r2SCAN+rVV10 predicts that the (10-15) face of Zn2Mg4As2Te3 in P63/mmc, #194 (remark: may be polar) has a specific surface energy of 0.71 J m⁻².
r²SCAN predicts that the (100) face of kesterite SnBeCu2S4 has a specific surface energy of 0.87 J m⁻².
r²SCAN gives the (301) surface of Ti7CuAl4 in Pm a specific surface energy of 1.84 J m⁻².
LDA predicts that the (100) surface of ScTiPd2Sn2 in P-4m2 has a specific surface energy of 1.67 J m⁻².
r2SCAN+rVV10 gives the (001) face of tantalum selenide Ta5Se2 in I4/mmm, #139 a specific surface energy of 0.27 J m⁻².
r2SCAN+rVV10 predicts that the (100) surface of Ag2CdGeS4 in Pna21 has a specific surface energy of 0.39 J m⁻².
r²SCAN predicts that the (11-2) face of AlCoYLaO6 in P21, #4 (no spin) has a specific surface energy of 1.60 J m⁻².
r2SCAN+U+rVV10 predicts that the (100) face of barium vanadium iodide Ba2VI6 in P21/c, #14 has a specific surface energy of 0.29 J m⁻².
r²SCAN gives the (11-20) face of TiAlLaSrO6 in R3, #146 a specific surface energy of 1.45 J m⁻².
r²SCAN gives the (001) surface of VZn in Cmme a specific surface energy of 1.27 J m⁻².
GGA-PBEsol predicts that the (10-14) face of barium yttrium sulfide BaYS2 in R-3m, #166 has a specific surface energy of 0.54 J m⁻².
r²SCAN predicts that the (301) surface of HfFeCo in Imma has a specific surface energy of 2.66 J m⁻².